| compound | space group | system | functional | remark | result |
|---|---|---|---|---|---|
| the reaction Si3H8* + I* → SiH3SiH2SiH2* + HI* on Si-terminated TaSi2(10-12) precovered with 6.5 I per nm² | - | 1.53 nm² cell | rev-vdW-DF2 | the barrier may be too high, as the path starts above the reactants' lowest state; the surface itself rearranges; the layer rearranges into a higher form than its reference, and a lower one may exist; the search may have missed a lower arrangement of the layer; a lower path, on which other bonds change too, may exist | stretched Si-H bond length in the TS geometry (bond breaking) 1.95 Å; length of the forming H-I bond in the transition state 1.81 Å; absolute value of the transition-state imaginary frequency, frozen slab 479 cm^-1; transition-state net Bader charge of the adsorbate -0.30 e; ZPE correction to the forward barrier -0.15 eV |
| wurtzite AlN | P6₃mc | aluminum-site ruthenium (RuAl), q = 0, S = 1/2, approximately C1 symmetry | HSE06 | - | net spin magnetization summed over all Al sites 0.07 electrons; net spin magnetization summed over all N sites 0.23 electrons; net spin magnetization summed over all Ru sites 0.70 electrons |
| F2 adsorbed on bare GaN(10-10) | - | coverage 1.01 per nm², reacted: split into 2 × F (on Ga), 1 F-F bond opened | r2SCAN+rVV10 | - | Bader net charge of the original adsorbate -1.48 e; shift in the local vacuum level above the surface upon adsorption 1.19 eV; magnitude of the net Hirshfeld spin moment on the adsorbate 0.02 μ_B |
| 4H-SiC | - | boron–vacancy defect pair (BC–VSi), hexagonal C site plus cubic (k) Si site, M(q = -2) = 1 μ_B, M(q = -3) = 0 μ_B | DD-r2SCAN | the same atoms are lower as another defect; such barriers missed their lab check, and real ones can be far lower | classical barrier for electron capture at charge state -2 (configuration-coordinate diagram) 0.07 eV; activation barrier for capture of an electron at charge -2, Marcus model 0.08 eV |
| amorphous SiO2 with 4.1 OH per nm² | - | reaction O-H* + O-AlBr2* → (O)2AlBr* + HBr (later ligand exchange; following O-H* + AlBr3 → O-AlBr2* + HBr; the grafted Al is bonded to one O and one OH of the surface), 1.45 nm² cell | rev-vdW-DF2//r2SCAN+rVV10 | not checked against measurements; one patch of a glass that a learned potential made; other bonds change too | energy of reaction to the separated products 1.66 eV; reaction energy to the adsorbed products, before desorption 0.92 eV; desorption energy of the gas-phase product 0.74 eV |
| hydrogen-terminated silicon (100)-(2×1) with one hydrogen atom at each end of every dimer | - | band of the Hf-N stretch of N bonded to two C and Hf (mixed with the rock of CH3 bonded to C; 3 modes per cell) at the reacting site after the step Si-H* + Hf(NEtMe)4 → Si-Hf(NEtMe)3* + HNEtMe, computational cell 1.2 nm² in area | r2SCAN+rVV10 | the product may have lower forms | ω_harm (intensity-weighted mean) 580 cm^-1; harmonic wavenumber ν̃ of the deuterated analogue (D instead of H) 504 cm^-1 |
| galena (PbS) | Fm-3m | Al on Pb's site | DD-RSH-CAM | this method missed its lab check | highest stable charge state 1 e; minimum stable charge q_min 0.00 e |
| Zr–O bond cleavage in ZrF₃-OZr(OH)₃ (a cluster model of ZrO₂) by HF together with H₃O⁺ in aqueous solution | - | 3 additional explicit water molecules, 1 M pre-associated etchant, alternative to the lowest pathway found, incoming group binds to the metal first | ωB97M-V/C-PCM//B3LYP-D4 | this method missed its lab check; the metal has fewer neighbors than in many solids, so may react far more easily than its film; the metal may hold too few waters; ωB97M-V's barriers on metals are below measured ones; forms with a further bridge, which can be much lower, were left out | Gibbs free energy barrier at 25 °C (largest rise from the reactants or any preceding minimum) 41.2 kJ mol⁻¹ |
| aqueous cleavage of the Si-Si bond of Si(OSiH3)2(SiH3)-SiH3 (a cluster model of silicon under its native oxide) by F⁻ | - | 3 additional explicit water molecules, 1 M etchant, associative mechanism | LC-ωPBE-D3(BJ)/SMD//B3LYP-D4 | this method missed its lab check; the change with temperature is unreliable; B3LYP-D4 and ωB97M-V disagree, so the saddle may be misplaced | log10 k (Eyring, per bond, k in s⁻¹, 80 °C, 1 M etchant) -1.2 |
| the reaction AlCl3* → AlCl2* + Cl* on Al-terminated Al3Ta(110) precovered with 8.6 CH3O per nm² | - | 1.4 nm² cell | harmonic transition-state theory on optB88-vdW//rev-vdW-DF2 | the same calculation in rev-vdW-DF2 missed its lab check on clean surfaces' barriers; the saddle has no imaginary mode on a rigid slab; the surface itself rearranges; counts from the reactant's rearranged layer; the top may be too high, as its layer is in a higher form than the reactant's; may be too fast, as any rise to the separated fragments isn't counted | base-10 logarithm of the reaction probability per incident gas molecule at 300 °C, if not blocked by the layer -15.3 |
| Ru | P63/mmc | Si-O pair (Si on Ru's site and interstitial O), 96-site supercell, 2.94 Å apart, sharing 3 host neighbours, O beside 4 Ru | r2SCAN | - | V_rel(pair) − ΣV_rel(isolated defects) 0.2 Å^3; largest displacement among the host lattice atoms 0.42 Å; Bader charge on Si 0.34 e; closest Si-Ru contact 2.57 Å; Si off-site displacement 0.11 Å; Bader charge on O -0.95 e |
| uncoated rutile-phase SnO₂(110) | - | ordered monolayer of the carboxylic acid C7HF5O2 (R-COOH → RCOO* + H*, R = pentafluorophenyl, H* on a surface anion), packing density 2.33 molecules/nm², 1 per supercell | BEEF-vdW on rev-vdW-DF2 geometries | this kind of calculation missed its lab check; sensitive to the slab's thickness; such changes were mostly too negative | ΔΦ (vacuum level shift, no band bending) -1.20 eV |
| homogeneous gas reaction in which WH₃(O)F and SiH₄ swap ligands to yield WH₄(O) and SiH₃F | - | - | PBE0-D3(BJ)//ωB97X-D3(BJ) (ωB97X-V for some structures) | not checked against measurements; the saddle lies below the separated products | enthalpy of activation at 298 K (singlet pathway, from separated reactants) 47.2 kJ mol⁻¹ |
| pristine monoclinic HfO₂(-111) | - | surface Hf atom (bonded to 6 O, and to N of the adsorbate; 1.3 Å below the adsorbate-free surface's top heavy atom; one of 3 alike) beside the adsorbed product of the step ZrCp(NMe2)3 → Zr(C5H5)(NMe2)2* + NMe2*, surface coverage 0.76 nm⁻² | r2SCAN ΔSCF on r2SCAN+rVV10 geometries | its lab check passed, but had no case like this; its calibration, in a metal, may not carry over; the product may have lower forms; less sure for a transition metal in a compound | Hf 4f7/2 binding energy (referenced to the vacuum level of the adsorbate-free surface, calibrated to one measured line) 21.54 eV |
| the gas-phase ligand exchange ScCp2Cl + SiH3N(CH3)2 → Sc(N(CH3)2)Cp2 + SiH3Cl | - | - | collision-limit rate theory on ωB97M-V//ωB97X-D3(BJ) | not checked against measurements; no saddle was found, and the real rate may be far lower | upper limit to log₁₀ k at 100 °C (high-pressure limit, k in cm³ molecule⁻¹ s⁻¹) -24.2; upper limit to log₁₀ k at 200 °C (high-pressure limit, k in cm³ molecule⁻¹ s⁻¹) -21.5; upper limit to log₁₀ k at 300 °C (high-pressure limit, k in cm³ molecule⁻¹ s⁻¹) -19.7; upper limit to log₁₀ k at 400 °C (high-pressure limit, k in cm³ molecule⁻¹ s⁻¹) -18.4 |
| AbC CaB-derived SnSSe/SnSe₂ bilayer with the upper SnSSe layer translated by 1/6 of the long diagonal, Se-Sn-S from the bottom | - | lateral sites named A, B, C from below, anions in upper case, cations in lower case, layers strained to a common in-plane lattice, AbC AbC at 1/3 | r2SCAN+rVV10 | not checked against measurements | relative energy with respect to AbC AbC stacking 51.60 meV per unit cell; vdW gap d_vdW (atomic plane to atomic plane) 3.575 Å; ΔV (top vacuum − bottom vacuum) -296.8 mV |
| a-HfSiO₄ | - | reaction Si-O + H2S → Si-SH + H-O of one molecule with one Si-O bond, one 1.61 Å Si–O bond picked for a low transition state and a low product, attacked Si bonded to 4 O, leaving O bonded to 1 Si and 1 Hf at 137° to the bond | r2SCAN on r2SCAN+rVV10 geometries | the same calculation in r2SCAN+rVV10 missed its lab check on reaction energies; a learned potential made the glass; other bonds change too; the search is unsure in glasses with a metal; the attacked bond doesn't fully break | reaction energy relative to the gas-phase molecule and the pristine glass (negative = exothermic) 0.21 eV |
| formation of MoO(NH₂NH)(OH)Cl₂ from MoO₂Cl₂ and N₂H₄ via gas-phase addition | - | - | ωB97X-D3(BJ) | - | ΔZPE of reaction 6.5 kJ mol⁻¹ |
| a-Ga-Zn-O (cation ratio Ga:Zn = 1:2) | - | O atom (bonded to 4 Zn; to 5 Zn without the defect; 3.67 Å from the defect) at interstitial H (charge +1; as a hydroxyl; nearest metals Zn at 2.5 Å, Zn at 2.5 Å, Zn at 2.5 Å, Zn at 2.8 Å and Zn at 2.8 Å) | HSE06 on r2SCAN geometries | such values missed their lab check; a learned potential made the glass | C_Q(¹⁷O) 2.84 MHz |
| N vacancy with added Cl near the Si₂N₂O/Si(001) interface | - | 0.2 Å from interface 1 on the Si side | HSE06 | one site in one model | total spin magnetisation in charge state 0 0.00 μ_B; shortest bond length of the Cl atom, to Si, charge state 0 2.107 Å; IAO charge of the Cl atom, charge state 0 -0.11 e |
| the reaction MoO2(acac)2* → MoO2(acac)* + acac* on Mo(321) | - | acac: acetylacetonate | harmonic transition-state theory on r2SCAN+rVV10//rev-vdW-DF2 | the same calculation in rev-vdW-DF2 missed its lab check on barriers; the barrier may be far too high, as the path may not begin at the reactant's lowest pose; no saddle, as the path falls straight to the products | log10 of the forward rate coefficient in s⁻¹ at 200 °C 6.6; log10 of the forward rate coefficient in s⁻¹ at 300 °C 7.8; log10 of the forward rate coefficient in s⁻¹ at 400 °C 8.7; log10 of the reverse reaction rate per site in s⁻¹ at unit coverages and 300 °C -10.1 |
| bare Al(111) surface | - | band of the antisymmetric Mo-O stretch of O bonded to Al and Mo (mixed with the Al-O stretch of O bonded to Al and Mo; one mode per cell) at the reacting site after the step MoO2Cl2 → MoO2Cl* + Cl*, computational cell 1.1 nm² in area | r2SCAN+rVV10 | the product may have lower forms | mean internuclear distance r of the bonds taking part in the stretch 1.849 Å; longitudinal interatomic force constant (Cartesian IFC) of the bond 19.0 eV/Å²; contribution of the assigned motion to the band 65 % |
| TiRu | Pm-3m | ruthenium-site indium (InRu), rich limits from the elemental reference phases or the onset of spontaneous vacancy formation, neglecting secondary compound phases | optB86b-vdW on r2SCAN geometries | not checked against measurements | solution energy of In under Ru-rich conditions, relative to bulk In 2.22 eV; solution energy of In under Ti-rich conditions, relative to bulk In 0.70 eV |
| cubic GaAs | - | boron–oxygen defect pair (BGa–OAs), charge 0, spin 1/2, about C3v symmetry, nucleus: Ga with 4 As at 2.46 Å, 7.62 Å from the atom with the most spin, mean of 3 alike | HSE06 | this charge is never the stable one; the isotropic part lacks core polarization | ⁶⁹Ga principal hyperfine coupling constant (smallest in magnitude) 23.9 MHz; gallium-69 hyperfine parameter along the principal axis of second-strongest coupling 24.5 MHz; largest-magnitude principal value of the ⁶⁹Ga hyperfine tensor 27.4 MHz |
| N vacancy near the interface of Si₃N₄ deposited on the polar faces of GaN | - | depth 3.4 Å in a-Si₃N₄ from interface 1 with the Ga face (0001) of GaN | TASK | one site in one model; shallow levels aren't counted | equilibrium trap charge state with the Fermi level at E_v of GaN 1 e; stable charge q at the GaN conduction-band edge Fermi level position -1 e |
| CH₃CH(CH₃)OH* → CH₃CH(CH₃)O* + H* on Ir(111) precovered with 1.9 hfac nm⁻² | - | 1.61 nm² cell, hfac: hexafluoroacetylacetonate | r2SCAN+rVV10//rev-vdW-DF2 | the same calculation in rev-vdW-DF2 missed its lab check on clean surfaces' barriers; the clean surface's cell may differ in width | change in transition-state energy from the clean surface, with both energies relative to the gas -0.01 eV |
| the gas-phase abstraction SiH3N(CH3)2 + NH2 → SiH3N(CH2)(CH3) + NH3 | - | - | PBE0-D3(BJ)//ωB97X-D3(BJ) | - | ΔH of reaction at 298 K -65.9 kJ mol⁻¹ |
| interstitial N at the coincidence interface of tetragonal MoSi2(110) with TiN(001) | - | solute coverage 1 atom per 1.06 nm², 6:12 coincidence cell, 1.7° rotation, TiN strained 2.7% and -3.8% | PBEsol | the same calculation in r2SCAN missed its lab check; an idealized interface, with no sites tried inside the TiN | Rice-Wang embrittlement energy per solute atom, signed negative for embrittlers and positive for cohesion enhancers, solute ending up on the MoSi₂ fracture surface -0.67 eV |
| substitutional Cl on the O site in amorphous In-Ga-O (In:Ga = 3:1) | - | O site with original O–In bond lengths of 2.15, 2.16, 2.17 and 2.21 Å, E_F at the CBM, referenced to ½Cl₂ and ½O₂ | HSE06 | a learned potential made the glass; not checked against measurements; one site in one model; includes a lasting rearrangement of the glass | formation energy in charge state +1 1.87 eV |
| Mg grain boundary diffusion along the Σ9 (221)[1-10] symmetric tilt boundary in fcc Rh | - | - | PBEsol | the same calculation in r2SCAN missed its lab check | E_m(Mg_Rh–V_Rh) along [1-10] 1.65 eV; E_m(Mg_Rh–V_Rh) along [11-4] 2.19 eV; Mg interstitial(cy) migration barrier along [1-10] 0.61 eV; Mg interstitial(cy) migration barrier along [11-4] 1.44 eV |
| monoclinic ZrO₂ | P2₁/c | niobium–silicon defect pair (NbZr–SiZr), charge 0, spin 1/2, about C1 symmetry, nucleus: Si with 4 O at 1.64 to 1.72 Å, part of the defect, 3.8 Å from the atom with the most spin | r2SCAN on HSE06 geometries | the isotropic part lacks core polarization | ²⁹Si a_iso -3.52 MHz; anisotropic HF interaction constant b for ²⁹Si (defined by A∥ = a + 2b) -0.39 MHz |
| reaction Ti(CH3)(NH2)Cp2* → Ti(NH2)Cp2* + CH3* on N/Ti-terminated TiN(100) | - | - | rev-vdW-DF2 | this method missed its lab check; only an estimate, as no saddle converged | barrier height from the adsorbed reactant to the transition state 0.42 eV |